DFT results

transition-state theory on rev-vdW-DF2//r2SCAN+rVV10 predicts that MoF6 adsorbed on bare (111) face of copper (0.88 nm² surface unit cell) (remark: this method missed its lab check on desorption) has an Arrhenius activation energy for molecular desorption (250 °C) of 0.73 eV, a log10 of the molecular desorption rate constant in s⁻¹ at 150 °C of 6.7, a log10 of the molecular desorption rate constant in s⁻¹ at 250 °C of 8.4, a log10 of the molecular desorption rate constant in s⁻¹ at 350 °C of 9.5 and a log10 of the molecular desorption rate constant in s⁻¹ at 450 °C of 10.3.

transition-state theory on r2SCAN+rVV10 predicts that tricarbonyl(trimethylenemethane)ruthenium adsorbed on a full inhibitor layer of aniline (bound by aniline → C6H6N* + H*; 1.4 per nm²) on dried amorphous SiO2 with 1.4 × 10¹⁴ free OH/cm² and strained, exposed surface Si (1.45 nm² surface unit cell) (remark: not checked against measurements; one patch of a glass that a learned potential made; the slab has a lower form; with estimated vibrations) has an Arrhenius activation energy for molecular desorption (250 °C) of 0.56 eV, a log₁₀ of the Arrhenius prefactor for desorption of the intact molecule, in s⁻¹, at 250 °C of 17.6, a log10 of the molecular desorption rate constant in s⁻¹ at 150 °C of 10.8, a log10 of the molecular desorption rate constant in s⁻¹ at 250 °C of 12.2 and a log10 of the molecular desorption rate constant in s⁻¹ at 350 °C of 13.0.

transition-state theory on HSE06-D3(BJ)//r2SCAN+rVV10 predicts that Mo(CO)6 adsorbed on a full inhibitor layer of methanesulfonic acid (bound by MeSO3H + NH2* → CH3SO3* + NH3; 3.4 per nm²) on amorphous Si3N4 with 4.3×10¹⁴ cm⁻² NH2 and 4.3×10¹⁴ cm⁻² NH (1.16 nm² surface unit cell) (remark: not checked against measurements; one patch of a glass that a learned potential made; the slab has a lower form; with estimated vibrations) has an Arrhenius activation energy for molecular desorption (250 °C) of 0.60 eV, a log10 of the molecular desorption rate constant in s⁻¹ at 150 °C of 9.3, a log10 of the molecular desorption rate constant in s⁻¹ at 250 °C of 10.7 and a log10 of the molecular desorption rate constant in s⁻¹ at 350 °C of 11.6.

transition-state theory on optB88-vdW//r2SCAN+rVV10 gives tetrakis(ethylmethylamido)hafnium adsorbed on a full inhibitor layer of (dimethylamino)trimethylsilane (bound by SiMe3(NMe2) → SiC5H14N* + ½ H2; 2.0 per nm²), less one molecule per cell, on bare (110) face of tungsten (1.48 nm² surface unit cell) (remark: not checked against measurements; with estimated vibrations) an Arrhenius activation energy for molecular desorption (250 °C) of 1.98 eV, a log10 of the molecular desorption rate constant in s⁻¹ at 150 °C of 0.5, a log10 of the molecular desorption rate constant in s⁻¹ at 250 °C of 5.0 and a log10 of the molecular desorption rate constant in s⁻¹ at 350 °C of 8.1.

transition-state theory on r2SCAN+rVV10 gives MoF6 adsorbed on a full inhibitor layer of ethanol (bound by EtOH → C2H5O* + ½ H2; 6.7 per nm²) on bare TiN(100) (1.78 nm² cell) (remark: not checked against measurements; each molecule is taken to wait as the bound ion; it binds more strongly between the inhibitors; its electronic state is in doubt; the adsorbed precursor is ionized, so this holds only at about one per cell; with estimated vibrations) an Arrhenius activation energy for molecular desorption (400 °C) of 1.44 eV, a log₁₀ of the Arrhenius prefactor for desorption of the intact molecule, in s⁻¹, at 400 °C of 15.3, a log10 of the molecular desorption rate constant in s⁻¹ at 250 °C of 1.4, a log10 of the molecular desorption rate constant in s⁻¹ at 400 °C of 4.6 and a log10 of the molecular desorption rate constant in s⁻¹ at 550 °C of 6.5.

transition-state theory on rev-vdW-DF2//r2SCAN+rVV10 gives MoCl5 adsorbed on a full inhibitor layer of butanoic acid (bound by nPrCOOH → C4H7O* + O* + ½ H2; 3.9 per nm²) on bare Mo(110) (1.54 nm² cell) (remark: not checked against measurements; the adsorbed precursor is ionized, so this holds only at about one per cell; with estimated vibrations) an Arrhenius activation energy for molecular desorption (400 °C) of 0.86 eV, a log10 of the molecular desorption rate constant in s⁻¹ at 250 °C of 8.5, a log10 of the molecular desorption rate constant in s⁻¹ at 400 °C of 10.4 and a log10 of the molecular desorption rate constant in s⁻¹ at 550 °C of 11.6.

transition-state theory on r2SCAN+rVV10 predicts that tetrakis(dimethylamido)molybdenum adsorbed on bare Ru(0001) (1.01 nm² cell) (remark: crowded by its periodic images) has an Arrhenius activation energy for molecular desorption (250 °C) of 4.38 eV, a log₁₀ of the Arrhenius prefactor for desorption of the intact molecule, in s⁻¹, at 250 °C of 22.9, a log10 of the molecular desorption rate constant in s⁻¹ at 150 °C of -29.3, a log10 of the molecular desorption rate constant in s⁻¹ at 250 °C of -19.3, a log10 of the molecular desorption rate constant in s⁻¹ at 350 °C of -12.6 and a log10 of the molecular desorption rate constant in s⁻¹ at 450 °C of -7.7.

transition-state theory on HSE06-D3(BJ)//r2SCAN+rVV10 predicts that (cyclopentadienyl)tris(dimethylamido)hafnium adsorbed on a full inhibitor layer of acetic acid (bound by AcOH + OH* → C2H3O2* + H2O; 6.7 per nm²), less one molecule per cell, on amorphous HfO2 with 6.7×10¹⁴ OH/cm² (1.19 nm² surface unit cell) (remark: not checked against measurements; a better pose may have been missed; one patch of a glass that a learned potential made; with estimated vibrations) has an Arrhenius activation energy for molecular desorption (250 °C) of 0.71 eV, a log10 of the molecular desorption rate constant in s⁻¹ at 150 °C of 10.7 and a log10 of the molecular desorption rate constant in s⁻¹ at 250 °C of 12.3.

transition-state theory on HSE06-D3(BJ)//r2SCAN+rVV10 gives tricarbonyl(trimethylenemethane)ruthenium adsorbed on a full inhibitor layer of bis(dimethylamino)dimethylsilane (bound by SiMe2(NMe2)2 + H* → SiC4H12N* + C2H7N; 1.4 per nm²), less one molecule per cell, on OH-covered Cu2O(100) (5.6 bridging OH per nm²), a model for native Cu oxide (1.43 nm² surface unit cell) (remark: not checked against measurements; with estimated vibrations) an Arrhenius activation energy for molecular desorption (250 °C) of 0.66 eV, a log10 of the molecular desorption rate constant in s⁻¹ at 150 °C of 9.6, a log10 of the molecular desorption rate constant in s⁻¹ at 250 °C of 11.2 and a log10 of the molecular desorption rate constant in s⁻¹ at 350 °C of 12.2.

transition-state theory on optB88-vdW//r2SCAN+rVV10 gives octylphosphonic acid adsorbed on amorphous Al2O3 with 7.2×10¹⁴ OH/cm² (2.22 nm² surface unit cell) (remark: not checked against measurements; includes a surface proton's move; one patch of a glass that a learned potential made; the slab has a lower form) an Arrhenius activation energy for molecular desorption (250 °C) of 2.94 eV, a log10 of the molecular desorption rate constant in s⁻¹ at 150 °C of -12.3, a log10 of the molecular desorption rate constant in s⁻¹ at 250 °C of -5.6, a log10 of the molecular desorption rate constant in s⁻¹ at 350 °C of -1.1 and a log10 of the molecular desorption rate constant in s⁻¹ at 450 °C of 2.2.

transition-state theory on rev-vdW-DF2//r2SCAN+rVV10 gives butanethiol adsorbed on bare (111) face of iridium (1.02 nm² surface unit cell) (remark: this method missed its lab check on desorption) an Arrhenius activation energy for molecular desorption (250 °C) of 1.58 eV, a log10 of the molecular desorption rate constant in s⁻¹ at 150 °C of -0.8, a log10 of the molecular desorption rate constant in s⁻¹ at 250 °C of 2.9, a log10 of the molecular desorption rate constant in s⁻¹ at 350 °C of 5.3 and a log10 of the molecular desorption rate constant in s⁻¹ at 450 °C of 7.0.

transition-state theory on optB88-vdW//r2SCAN+rVV10 predicts that tricarbonyl(trimethylenemethane)ruthenium adsorbed on a full inhibitor layer of aniline (bound by aniline → C6H6N* + H*; 4.5 per nm²), less one molecule per cell, on bare C54-phase TiSi2(001) (1.57 nm² surface unit cell) (remark: not checked against measurements; the slab has a lower form; with estimated vibrations) has an Arrhenius activation energy for molecular desorption (250 °C) of 0.71 eV, a log10 of the molecular desorption rate constant in s⁻¹ at 150 °C of 9.0, a log10 of the molecular desorption rate constant in s⁻¹ at 250 °C of 10.7 and a log10 of the molecular desorption rate constant in s⁻¹ at 350 °C of 11.8.

transition-state theory on rev-vdW-DF2//r2SCAN+rVV10 predicts that MoCl5 adsorbed on a full inhibitor layer of acetylacetone (enol) (bound by Hacac + OH* → C5H7O2* + H2O; 2.0 per nm²), less one molecule per cell, on amorphous TiO2 with 4.1×10¹⁴ OH/cm² (1.46 nm² surface unit cell) (remark: not checked against measurements; one patch of a glass that a learned potential made; with estimated vibrations) has an Arrhenius activation energy for molecular desorption (400 °C) of 0.97 eV, a log10 of the molecular desorption rate constant in s⁻¹ at 250 °C of 7.9, a log10 of the molecular desorption rate constant in s⁻¹ at 400 °C of 10.0 and a log10 of the molecular desorption rate constant in s⁻¹ at 550 °C of 11.3.

transition-state theory on optB88-vdW//r2SCAN+rVV10 gives MoO2Cl2 adsorbed on a full inhibitor layer of butanethiol (bound by BuSH + OH* → C4H9S* + H2O; 5.2 per nm²), less one molecule per cell, on amorphous InGaZnO4 with 6.9×10¹⁴ OH/cm² (1.16 nm² surface unit cell) (remark: not checked against measurements; one patch of a glass that a learned potential made; the slab has a lower form; with estimated vibrations) an Arrhenius activation energy for molecular desorption (400 °C) of 0.51 eV, a log10 of the molecular desorption rate constant in s⁻¹ at 250 °C of 12.0 and a log10 of the molecular desorption rate constant in s⁻¹ at 400 °C of 13.1.

transition-state theory on HSE06-D3(BJ)//r2SCAN+rVV10 gives MoCl5 adsorbed on a full inhibitor layer of aniline (bound by aniline + OH* → C6H6N* + H2O; 2.3 per nm²), less one molecule per cell, on m-ZrO2(-111) hydroxylated with 4.5 bridging OH nm⁻² (1.33 nm² surface unit cell) (remark: not checked against measurements; with estimated vibrations) an Arrhenius activation energy for molecular desorption (400 °C) of 3.13 eV, a log10 of the molecular desorption rate constant in s⁻¹ at 250 °C of -12.5, a log10 of the molecular desorption rate constant in s⁻¹ at 400 °C of -5.7 and a log10 of the molecular desorption rate constant in s⁻¹ at 550 °C of -1.4.

transition-state theory on r2SCAN+rVV10 gives MoO2Cl2 adsorbed on a full inhibitor layer of acetylacetone (enol) (bound by Hacac → C5H7O2* + ½ H2; 2.7 per nm²) on bare Co(0001) (1.47 nm² cell) (remark: not checked against measurements; the adsorbed precursor is ionized, so this holds only at about one per cell; with estimated vibrations) an Arrhenius activation energy for molecular desorption (400 °C) of 0.59 eV, a log₁₀ of the Arrhenius prefactor for desorption of the intact molecule, in s⁻¹, at 400 °C of 16.4, a log10 of the molecular desorption rate constant in s⁻¹ at 250 °C of 10.8, a log10 of the molecular desorption rate constant in s⁻¹ at 400 °C of 12.1 and a log10 of the molecular desorption rate constant in s⁻¹ at 550 °C of 12.8.

transition-state theory on optB88-vdW//r2SCAN+rVV10 predicts that butanethiol adsorbed on amorphous MoO3 with 4.1 OH per nm² (a model of molybdenum's native oxide) (1.46 nm² cell) (remark: not checked against measurements; one patch of a glass that a learned potential made) has an Arrhenius activation energy for molecular desorption (250 °C) of 0.91 eV, a log10 of the molecular desorption rate constant in s⁻¹ at 150 °C of 6.8, a log10 of the molecular desorption rate constant in s⁻¹ at 250 °C of 8.9, a log10 of the molecular desorption rate constant in s⁻¹ at 350 °C of 10.3 and a log10 of the molecular desorption rate constant in s⁻¹ at 450 °C of 11.3.